Simulation summary

When Cu₃PS₄ (copper thiophosphate) (Pm, #6) is calculated with PET-OMAD-S (machine-learned potential), the formation energy is -0.22 eV atom⁻¹.
When α-titanium (P6₃/mmc, #194) is calculated with r²SCAN (remark: without LO-TO splitting), the top zone-centre optical mode is 170 cm^-1.